Ca₂Ge₂Bi (P4/mbm) by anisotropic Eliashberg theory in PBEsol => superconducting temperature by anisotropic Eliashberg theory 0.0 K
LaCoSi2 (Cmcm) by anisotropic Eliashberg theory in PBEsol => superconducting temperature by anisotropic Eliashberg theory 1.8 K
CaN₂ (calcium diazenide) (I4/mmm) by anisotropic Eliashberg theory in PBEsol => superconducting temperature by anisotropic Eliashberg theory 1.1 K
L12 YPt₃ by anisotropic Eliashberg theory in PBEsol => superconducting temperature by anisotropic Eliashberg theory 0.0 K
NiCuAl₃ (P3m1) by anisotropic Eliashberg theory in PBEsol => superconducting temperature by anisotropic Eliashberg theory 0.0 K
Ra₃BaPt₂ (P3m1) by anisotropic Eliashberg theory in PBEsol => superconducting temperature by anisotropic Eliashberg theory 0.0 K
YRhSi₂ (Cmcm) by anisotropic Eliashberg theory in PBEsol => superconducting temperature by anisotropic Eliashberg theory 3.5 K
Ca₂GaSi₃ (P3m1) by anisotropic Eliashberg theory in PBEsol => superconducting temperature by anisotropic Eliashberg theory 7.8 K
RuZn₃ (P6₃/mmc) by anisotropic Eliashberg theory in PBEsol => superconducting temperature by anisotropic Eliashberg theory 0.2 K
SbS₂ (R3̄m) by anisotropic Eliashberg theory in PBEsol => superconducting temperature by anisotropic Eliashberg theory 14.4 K
MgIn2 (I4/mmm) by anisotropic Eliashberg theory in PBEsol => superconducting temperature by anisotropic Eliashberg theory 2.1 K
rock-salt ScBi (Fm-3m) by anisotropic Eliashberg theory in PBEsol => superconducting temperature by anisotropic Eliashberg theory 0.0 K
C15 CaAl₂ (Fd3̄m) by anisotropic Eliashberg theory in PBEsol => superconducting temperature by anisotropic Eliashberg theory 0.0 K
SbPo (Fm3̄m) by anisotropic Eliashberg theory in PBEsol => superconducting temperature by anisotropic Eliashberg theory 3.1 K
HgIn₃ (R3̄m) by anisotropic Eliashberg theory in PBEsol => superconducting temperature by anisotropic Eliashberg theory 4.4 K
ScTiBe₂Ge₂ (P6₃/mmc) by anisotropic Eliashberg theory in PBEsol => superconducting temperature by anisotropic Eliashberg theory 0.0 K
phi-AgIn2 (I4/mcm) by anisotropic Eliashberg theory in PBEsol => superconducting temperature by anisotropic Eliashberg theory 1.5 K; vs expt.: superconducting temperature 2.4 K (C16, approximate)
Li₂AgB₂ (R3̄m) by anisotropic Eliashberg theory in PBEsol => superconducting temperature by anisotropic Eliashberg theory 12.7 K
LaTc2Ga2B (P4/mmm) by anisotropic Eliashberg theory in PBEsol => superconducting temperature by anisotropic Eliashberg theory 0.1 K
ZnAl₂ (P3̄m1) by anisotropic Eliashberg theory in PBEsol => superconducting temperature by anisotropic Eliashberg theory 1.1 K
Ba₂PdZn (Amm2) by anisotropic Eliashberg theory in PBEsol => superconducting temperature by anisotropic Eliashberg theory 0.0 K
ScZrCd (I4mm) by anisotropic Eliashberg theory in PBEsol => superconducting temperature by anisotropic Eliashberg theory 0.0 K
Ac₃Sn (Pm3̄m) by anisotropic Eliashberg theory in PBEsol => superconducting temperature by anisotropic Eliashberg theory 2.8 K
SrAg₂ (Imma) by anisotropic Eliashberg theory in PBEsol => superconducting temperature by anisotropic Eliashberg theory 0.0 K
LaTe₃ (lanthanum tritelluride) (Cmcm) by anisotropic Eliashberg theory in PBEsol => superconducting temperature by anisotropic Eliashberg theory 1.5 K
LaRh3Be2 (P6/mmm) by anisotropic Eliashberg theory in PBEsol => superconducting temperature by anisotropic Eliashberg theory 0.4 K
ZrOsP (P6̄2m) by anisotropic Eliashberg theory in PBEsol => superconducting temperature by anisotropic Eliashberg theory 17.4 K; vs expt.: superconducting temperature 7.4 K (C22 (Fe2P type))
Ti₂NbB₂ (P4/mbm) by anisotropic Eliashberg theory in PBEsol => superconducting temperature by anisotropic Eliashberg theory 3.9 K
beta-Ti₃Au by anisotropic Eliashberg theory in PBEsol => superconducting temperature by anisotropic Eliashberg theory 0.3 K; vs expt.: superconducting temperature 1 K (A15, highest reported at stoichiometric composition)
Rh₃PtP₂ (P4̄m2) by anisotropic Eliashberg theory in PBEsol => superconducting temperature by anisotropic Eliashberg theory 0.0 K
cubic Laves phase LuAl2 (Fd-3m) by anisotropic Eliashberg theory in PBEsol => superconducting temperature by anisotropic Eliashberg theory 0.2 K; vs expt.: superconducting temperature 1.02 K (C15 (Cu2Mg type))
Tc₆RuRh (P6̄m2) by anisotropic Eliashberg theory in PBEsol => superconducting temperature by anisotropic Eliashberg theory 5.8 K